1. Zr2CuSb3 [P-4m2], (001) surface: the study of adsorption in HSE06+D4 (starting from r2SCAN's structures) ΔE_ads of H (HSE06-D4) -0.25 eV
2. (101) MgRh3 surface [Imm2]: the study of adsorption in HSE06+D4 (starting from r2SCAN's structures) (remark: on one of two sides that nearly tie) ΔE_ads of H (HSE06-D4) -0.90 eV